First-principles data

## tetragonal Co2ZrSiGe in I4mm
LDA results
remark: doubtful: it includes the strain energy of another functional's geometry
ΔEf: -0.76 eV per atom

## monoclinic Al2SeSCl2 in Pm, uniaxial [010] strain of +1.2%
G0W0+BSE results
median optical transition energy: 8.696 eV

## monoclinic Cd4Al2Sr3 in C2/m, lattice parameters set to Sr3Al2Sn4 values
PET-OMat-S (machine-learned potential) results
G_VRH: 15.36 GPa
Hill Young's modulus EH: 39.03 GPa
VRH Poisson's ratio: 0.270
longitudinal acoustic velocity (polycrystalline average): 3.224 km s⁻¹
aggregate shear-wave velocity VS: 1.808 km s⁻¹
ΘD (elastic): 192.6 K

## monoclinic GaCd2AgS4 in Pm
r2SCAN results
ΔEf: -0.63 eV per atom